{"formula": "CuAsSe", "sg": "Pbcn", "xc": "DFT (r2SCAN)", "elastic stiffness constant C44 [GPa]": 18.9, "elastic stiffness constant C55 [GPa]": 26.4, "elastic stiffness constant C66 [GPa]": 28.7}